Within LDA, an atomically thin sheet of trigonal SbSeCl (space group No. 156) (4-layer stack) (remark: doubtful) is found to have an ionization energy of 4.59 eV.

Within HSE03, monoclinic ordered Ga0.2Al0.8P0.4Sb0.6(010) (space group No. 8) (thickness t = 4.2 Å) is found to have an ionization energy of 5.63 eV.

The (110) surface of Pb2SSe (space group I41/amd) (10.6 Å film) was studied in TASK, where its ionization energy equals 4.32 eV.

rhombohedral BaPbF6(11-20) (space group No. 148) (thickness t = 3.7 Å) was studied in PBEsol+D3(BJ), where its ionization energy equals 8.84 eV.

Within MVS, rhombohedral B4PAs2Sb(11-20) (space group No. 160) (thickness t = 3.4 Å) is found to have an ionization energy of 5.77 eV.

orthorhombic CaHOF(100) (space group No. 31) (thickness t = 10.6 Å) was studied in LDA, where its ionization energy equals 5.89 eV.

A (110) slab of PbZrF6 (≈9-Å-thick layer) was studied in r²SCAN, where its ionization energy equals 8.81 eV.

Within r²SCAN, tetragonal NaMg2AlSe4(100) (space group No. 121) (thickness t = 6.3 Å) is found to have an ionization energy of 5.65 eV.

The (010) surface of HNiOCl (space group R3m) (4.9 Å film) was studied in HSE06, where its ionization energy equals 7.35 eV.

The (010) surface of HgZn3Te4 (space group Cm) (8.7 Å film) was studied in HSE06, where its ionization energy equals 5.65 eV.

monoclinic PbSnSSe(010) (space group No. 8) (thickness t = 18.8 Å) was studied in GGA-PBEsol, where its ionization energy equals 4.33 eV.

Within r²SCAN, orthorhombic ordered In0.5Sc0.5N(010) (space group No. 26) (thickness t = 6.1 Å) is found to have an ionization energy of 5.38 eV.

Within HSE06, tetragonal ordered Hg0.5Zn0.5O(110) (space group No. 122) (thickness t = 8.8 Å) is found to have an ionization energy of 7.00 eV.

Within HSE06, a sheet of ZrPtSSe3 (remark: doubtful) is found to have an ionization energy of 5.95 eV.

Within GGA-PBEsol, the (001) surface of Sr2PdO3 (space group Immm) (12.7 Å film) is found to have an ionization energy of 2.80 eV.

Within GGA-PBEsol, an atomically thin sheet of ScSb3Se4Te2 (remark: doubtful) is found to have an ionization energy of 5.59 eV.

Within PBEsol+D3(BJ), an atomically thin sheet of ordered GaTe0.5Se0.25S0.25 is found to have an ionization energy of 5.52 eV.

tetragonal Li2AgAsS4(100) (space group No. 121) (thickness t = 5.5 Å) was studied in GAM, where its ionization energy equals 5.95 eV.

Within r2SCAN+D4, trigonal In2Al2NP3(11-20) (space group No. 156) (thickness t = 9.6 Å) is found to have an ionization energy of 5.45 eV.

Within BEEF-vdW, an atomically thin sheet of rhombohedral AsP (space group No. 166) (1L) (remark: doubtful) is found to have an ionization energy of 5.87 eV.

The (110) surface of BeCdO2 (space group I-42d) (9.8 Å film) was studied in optB86b-vdW, where its ionization energy equals 6.04 eV.

A (010) slab of Al2Si2O7 (slab thickness of about 12 Å, indexed in the ordered cell, Al atoms nearest the surface replaced with Ga) was studied in HSE06, where its ionization energy equals 8.57 eV.

cubic Rb2NaRhF6(110) (space group No. 225) (thickness t = 6.0 Å) was studied in r²SCAN, where its ionization energy equals 5.30 eV.

Within LDA, a sheet of As2O3 (space group C2) (4 layers) is found to have an ionization energy of 6.03 eV.

Within LDA, the (110) surface of Pb2Sn2S3Se (space group P4mm) (8.8 Å film) is found to have an ionization energy of 4.59 eV.

monoclinic Cs2HfCl4Br2(110) (space group No. 12) (thickness t = 12.7 Å) was studied in LDA, where its ionization energy equals 6.21 eV.

Within r²SCAN, trigonal KCrOsO6(11-20) (space group No. 149) (thickness t = 5.1 Å) (remark: not the ground state) is found to have an ionization energy of 6.00 eV.

Within rev-vdW-DF2, tetragonal Ba2Se3(110) (space group No. 109) (thickness t = 8.6 Å) is found to have an ionization energy of 4.68 eV.

Within r²SCAN, orthorhombic ordered K0.6Na0.4I(010) (space group No. 71) (thickness t = 3.4 Å) is found to have an ionization energy of 5.94 eV.

Within r2SCAN+D3(BJ), an atomically thin sheet of monoclinic ZrSnS2Se2 (space group No. 12) (3-layer stack) is found to have an ionization energy of 6.48 eV.

The (10-10) surface of Pb3Sn3S2Se4 (space group P-3m1) (10.9 Å film) was studied in r²SCAN, where its ionization energy equals 4.68 eV.

Al at the Ga position (site 3 of 3) in a sheet of ordered In0.25Ga0.75Se (1 out of 12) was studied in GGA-PBEsol (remark: doubtful), where its ionization energy equals 5.91 eV.